First-principles data

baddeleyite-type hafnium oxide, substitutional Ba impurity at the Hf site complexed with a substitutional Nb impurity at the Hf site (Ba_Hf–Nb_Hf), charge 0, spin 1/2, about C1 symmetry, nucleus: Nb with 7 O at 1.82 to 2.28 Å, part of the defect, 4.68 Å from the atom with the most spin / HSE06 hybrid DFT (remark: not checked against measurements; this charge is never the stable one) / ⁹³Nb quadrupolar coupling constant (CQ): 93.8 MHz / asymmetry parameter η: 0.71
m-zirconia, substitutional Nb impurity at the Zr site complexed with a substitutional Si impurity at the Zr site (Nb_Zr–Si_Zr), charge 0, spin 1/2, about C1 symmetry, nucleus: Nb with 7 O at 2.00 to 2.51 Å, part of the defect and with the most spin / r2SCAN on HSE06 geometries (remark: not checked against measurements) / ⁹³Nb quadrupolar coupling constant (CQ): 96.3 MHz